* aqueous [Bi(C2H8N2)(H2O)5]³⁺, pentagonal bipyramidal, singlet, ligand bound by 2 amine N; ligand, in any protonation state: ethylenediamine: B3LYP-D4/C-PCM with 12 explicit outer waters average Bi–N(amine) bond length 2.420 Å, mean bismuth–oxygen distance for inner-sphere water ligands 2.593 Å, hydrogen-bond number N_HB (donor: solute, acceptor: outer waters) 12, n_HB accepted from outer-shell waters 4